tetragonal CsAuC₂ (P4₂/mmc, tetragonal) | hybrid DFT (HSE06) (remark: doubtful: it includes the strain energy of another functional's geometry) | E_f: 0.1 eV atom⁻¹
monoclinic Rb₂Li₂SiO₄ (C2/m, monoclinic) | DFT (PBEsol) | E_f: -1.9 eV atom⁻¹